First-principles data

r2SCAN+rVV10 predicts that GaMe3 adsorbed on bare β-Mo2N(001) (non-dissociative adsorption, θ = 0.69 nm⁻²) (remark: the surface is metastable, as it has a lower form) has a shortest Ga(adsorbate)-Mo(surface) bond length of 2.62 Å, a shortest C(adsorbate)-Mo(surface) bond length of 2.45 Å, a largest-magnitude change in Ga-C bond length on adsorption (signed) of 0.167 Å and a largest-magnitude change in C-H bond length on adsorption (signed) of 0.024 Å.